[DFT-HSE06] Ti3MoSi4 [Cmc21], germanium incorporated on the silicon sublattice (site 3 of 3), doped with 6.25% germanium: density of states within about 0.4 eV of the Fermi level = 0.442 states/eV per atom